Simulation summary

DFT (PBEsol) run on tetragonal Bi2PbZn in I-42d, #122 (remark: without LO-TO splitting) finished: highest-frequency Γ mode without LO–TO splitting = 171 1/cm